Computed values

r2SCAN run on Li4AgB4 (P-3m1) finished: net spin moment = 0.00 μB per atom
r2SCAN run on Ba2ZrPoO6 (R-3) finished: net spin moment = 0.00 μB per atom
PBEsol run on La2N (R-3m) finished: net spin moment = 0.00 μB per atom
HSE06 run on HgTh2N2S2 (P42/nmc) finished: net spin moment = 0.00 μB per atom